DFT results

the LaMnSbO6(11-20) surface [P312, trigonal] (film thickness 10.2 Å) was studied in hybrid DFT (HSE06), where its ionization potential equals 7.52 eV.

Within HISS, a sheet of In3Ga3SSe5 [Cm] (1 layer) (remark: doubtful) is found to have an ionization potential of 6.62 eV.

A sheet of HfSSe [C2/m] (1 layer) was studied in rVV10, where its ionization potential equals 5.91 eV.

The (11-20) facet of rubidium thallium iodide (RbTlI2) [R3m, rhombohedral] (film thickness 14.7 Å) was studied in hybrid DFT (HSE06), where its ionization potential equals 5.65 eV.

Within hybrid DFT (HSE06), the (001) surface of CdSnGe2O6 [C2/c] (5.3 Å film) is found to have an ionization potential of 6.83 eV.

Within hybrid DFT (HSE06), the Cu2CdSiS2Te2(110) surface [Fmm2, orthorhombic] (film thickness 11.5 Å) is found to have an ionization potential of 5.87 eV.

A nanosheet of SrBiSe2F was studied in DFT (r2SCAN) (remark: doubtful: the cell's symmetry or starting geometry may have kept it from a lower structure), where its ionization potential equals 5.40 eV.

The (100) facet of potassium palladium hydride (KPdH) [Cmcm, orthorhombic] (film thickness 10.9 Å) was studied in DFT (r2SCAN), where its ionization potential equals 2.96 eV.

The (010) facet of indium gallium sulfide (InGaS2) [P21/m, monoclinic] (film thickness 9.2 Å) was studied in vdW-DF3-opt1, where its ionization potential equals 5.05 eV.

A slab cut parallel to the (010) plane of scandium aluminum oxide (ScAlO3) (film thickness ~8 Å, plane indexed on the ordered lattice, Ga replacing the outermost Sc atoms) was studied in hybrid DFT (HSE06), where its ionization potential equals 7.41 eV.

Within hybrid DFT (HSE06), the Cu2SiS3(110) surface [Cmc21, orthorhombic] (film thickness 16.3 Å) is found to have an ionization potential of 6.00 eV.

Within rMS-RPBEl, the (010) surface of Rb2LiAs [Cmcm] (16.4 Å film) is found to have an ionization potential of 2.25 eV.